DFT results

AgCu2Br4 in P-42m by PET-MAD-S 1.6 (machine-learned potential) -> c44 5.07 GPa, highest Γ-point phonon frequency of the simulation cell 189.9 cm^-1, Poisson's ratio from the Hill-averaged bulk and shear moduli 0.396, vL (polycrystal) 2.368 km s⁻¹, transverse elastic wave velocity in the polycrystal 0.984 km s⁻¹, Debye temperature from elastic wave velocities 110.3 K
FeCoPt2Ni2 in P-6m2, superlattice with 1/1 periodicity by EAM (force field) -> c44 34.28 GPa, Poisson's ratio from the Hill-averaged bulk and shear moduli 0.373, vL (polycrystal) 4.614 km s⁻¹, transverse elastic wave velocity in the polycrystal 2.079 km s⁻¹, Debye temperature from elastic wave velocities 306.7 K
SrNiRuSi2 in I-4m2 by SevenNet-0 (machine-learned potential) -> c44 36.98 GPa, highest Γ-point phonon frequency of the simulation cell 360.0 cm^-1, Poisson's ratio from the Hill-averaged bulk and shear moduli 0.310, vL (polycrystal) 4.832 km s⁻¹, transverse elastic wave velocity in the polycrystal 2.535 km s⁻¹, Debye temperature from elastic wave velocities 322.5 K
Yb4Bi2O in I4/mmm by SevenNet-l3i5 (machine-learned potential) -> c44 15.55 GPa, highest Γ-point phonon frequency of the simulation cell 287.0 cm^-1, Poisson's ratio from the Hill-averaged bulk and shear moduli 0.309, vL (polycrystal) 2.836 km s⁻¹, transverse elastic wave velocity in the polycrystal 1.491 km s⁻¹, Debye temperature from elastic wave velocities 168.4 K
Ta4V2FeRu in P4/mmm, superlattice with 1/1 periodicity by PET-OMat-S (machine-learned potential) -> c44 76.01 GPa, Poisson's ratio from the Hill-averaged bulk and shear moduli 0.332, vL (polycrystal) 4.864 km s⁻¹, transverse elastic wave velocity in the polycrystal 2.439 km s⁻¹, Debye temperature from elastic wave velocities 327.0 K
Sc3Ru2Co in P4/mmm by MACE-MPA-0 (machine-learned potential) -> c44 45.28 GPa, Poisson's ratio from the Hill-averaged bulk and shear moduli 0.306, vL (polycrystal) 5.675 km s⁻¹, transverse elastic wave velocity in the polycrystal 3.002 km s⁻¹, Debye temperature from elastic wave velocities 394.6 K
Mn6CoNi in P-6m2, superlattice with 1/1 periodicity by MEAM (force field) -> c44 35.13 GPa, Poisson's ratio from the Hill-averaged bulk and shear moduli 0.362, vL (polycrystal) 5.225 km s⁻¹, transverse elastic wave velocity in the polycrystal 2.432 km s⁻¹, Debye temperature from elastic wave velocities 355.8 K
NaCaCl3 in R3c by MACE-MPA-0 (machine-learned potential) -> c44 12.51 GPa, highest Γ-point phonon frequency of the simulation cell 223.5 cm^-1, Poisson's ratio from the Hill-averaged bulk and shear moduli 0.302, vL (polycrystal) 4.291 km s⁻¹, transverse elastic wave velocity in the polycrystal 2.286 km s⁻¹, Debye temperature from elastic wave velocities 252.2 K
Ag4Au2InSn in P3m1, superlattice with 1/1 periodicity by PET-OMAD-S (machine-learned potential) -> c44 12.26 GPa, Poisson's ratio from the Hill-averaged bulk and shear moduli 0.426, vL (polycrystal) 3.137 km s⁻¹, transverse elastic wave velocity in the polycrystal 1.126 km s⁻¹, Debye temperature from elastic wave velocities 144.0 K
Sc3Pt2 in P-3m1 by PET-MAD-S 1.6 (machine-learned potential) -> c44 51.38 GPa, Poisson's ratio from the Hill-averaged bulk and shear moduli 0.332, vL (polycrystal) 4.356 km s⁻¹, transverse elastic wave velocity in the polycrystal 2.187 km s⁻¹, Debye temperature from elastic wave velocities 267.7 K
MgYCuP2 in P3m1 by PET-OMAD-S (machine-learned potential) -> c44 41.98 GPa, Poisson's ratio from the Hill-averaged bulk and shear moduli 0.265, vL (polycrystal) 5.687 km s⁻¹, transverse elastic wave velocity in the polycrystal 3.217 km s⁻¹, Debye temperature from elastic wave velocities 403.8 K
NbRu2Al in P4/mmm by PET-OMat-S (machine-learned potential) -> c44 113.2 GPa, Poisson's ratio from the Hill-averaged bulk and shear moduli 0.288, vL (polycrystal) 6.383 km s⁻¹, transverse elastic wave velocity in the polycrystal 3.482 km s⁻¹, Debye temperature from elastic wave velocities 470.1 K
Hf3N in R-3c by SevenNet-l3i5 (machine-learned potential) -> c44 49.38 GPa, Poisson's ratio from the Hill-averaged bulk and shear moduli 0.341, vL (polycrystal) 3.919 km s⁻¹, transverse elastic wave velocity in the polycrystal 1.925 km s⁻¹, Debye temperature from elastic wave velocities 248.2 K
HfBiSb in P4/nmm, superlattice with 1/1 periodicity by DFT-PBEsol -> c44 22.24 GPa, highest Γ-point phonon frequency of the simulation cell 161.1 cm^-1, Poisson's ratio from the Hill-averaged bulk and shear moduli 0.334, vL (polycrystal) 3.414 km s⁻¹, transverse elastic wave velocity in the polycrystal 1.705 km s⁻¹, Debye temperature from elastic wave velocities 194.1 K
CuAgAl2O4 in R-3m, 1 + 1 superlattice by DFT-PBEsol -> c44 28.60 GPa, Poisson's ratio from the Hill-averaged bulk and shear moduli 0.318
AgCuCdSnSe4 in I-4 by MACE-MPA-0 (machine-learned potential) -> c44 19.69 GPa, Poisson's ratio from the Hill-averaged bulk and shear moduli 0.361, vL (polycrystal) 3.380 km s⁻¹, transverse elastic wave velocity in the polycrystal 1.576 km s⁻¹, Debye temperature from elastic wave velocities 175.7 K
Cr2Mn3In in P4/mmm by MACE-MPA-0 (machine-learned potential) -> c44 95.06 GPa, highest Γ-point phonon frequency of the simulation cell 231.8 cm^-1, Poisson's ratio from the Hill-averaged bulk and shear moduli 0.217, vL (polycrystal) 5.119 km s⁻¹, transverse elastic wave velocity in the polycrystal 3.076 km s⁻¹, Debye temperature from elastic wave velocities 426.4 K
LaZrP2 in R-3m by PET-OMat-S (machine-learned potential) -> c44 82.48 GPa, highest Γ-point phonon frequency of the simulation cell 321.9 cm^-1, Poisson's ratio from the Hill-averaged bulk and shear moduli 0.257, vL (polycrystal) 5.628 km s⁻¹, transverse elastic wave velocity in the polycrystal 3.220 km s⁻¹, Debye temperature from elastic wave velocities 378.2 K
Mn3Co in P-6m2 by MACE-MPA-0 (machine-learned potential) -> c44 66.81 GPa, Poisson's ratio from the Hill-averaged bulk and shear moduli 0.315, vL (polycrystal) 6.085 km s⁻¹, transverse elastic wave velocity in the polycrystal 3.162 km s⁻¹, Debye temperature from elastic wave velocities 477.4 K
CsRbAgCuTe2 in P-6m2, superlattice with 2/2 periodicity by PET-MAD-S 1.6 (machine-learned potential) -> c44 13.09 GPa, Poisson's ratio from the Hill-averaged bulk and shear moduli 0.252, vL (polycrystal) 3.054 km s⁻¹, transverse elastic wave velocity in the polycrystal 1.759 km s⁻¹, Debye temperature from elastic wave velocities 178.8 K
ZnCd5SeSTe4 in P3m1, superlattice with 1/1 periodicity by PET-OMat-S+D3(BJ) (machine-learned potential) -> c44 10.85 GPa, highest Γ-point phonon frequency of the simulation cell 270.8 cm^-1, Poisson's ratio from the Hill-averaged bulk and shear moduli 0.362, vL (polycrystal) 3.334 km s⁻¹, transverse elastic wave velocity in the polycrystal 1.550 km s⁻¹, Debye temperature from elastic wave velocities 165.6 K
HfTiFe3As2 in R3m, superlattice with 1/1 periodicity by MACE-MPA-0+D3(BJ) (machine-learned potential) -> c44 88.99 GPa, highest Γ-point phonon frequency of the simulation cell 283.7 cm^-1, Poisson's ratio from the Hill-averaged bulk and shear moduli 0.335, vL (polycrystal) 5.916 km s⁻¹, transverse elastic wave velocity in the polycrystal 2.945 km s⁻¹, Debye temperature from elastic wave velocities 415.8 K
Ga2SSe2 in I41md by PET-OMat-S (machine-learned potential) -> c44 16.06 GPa, Poisson's ratio from the Hill-averaged bulk and shear moduli 0.236, vL (polycrystal) 3.595 km s⁻¹, transverse elastic wave velocity in the polycrystal 2.114 km s⁻¹, Debye temperature from elastic wave velocities 227.5 K
FeRuPt in I4mm by PET-OMat-S (machine-learned potential) (remark: not the ground state) -> c44 190.2 GPa, highest Γ-point phonon frequency of the simulation cell 274.6 cm^-1, Poisson's ratio from the Hill-averaged bulk and shear moduli 0.221, vL (polycrystal) 5.266 km s⁻¹, transverse elastic wave velocity in the polycrystal 3.153 km s⁻¹, Debye temperature from elastic wave velocities 439.3 K